First-principles data

Within PBEsol, TaNb2N3 in #38 (uniaxial strain ε = -1.5% along [100]) is found to have an electronic DOS in a window of about ±0.2 eV centered on the Fermi energy of 0.101 states/eV per atom, an elastic strain energy of 6.125 meV per atom and a uniaxial stress (tension positive) of -11.98 GPa. TiSi2O6 in #5 (ε_biax = +1% in the (100) plane, all other strains zero) was studied in PBE, where its calculated energy band gap equals 4.27 eV.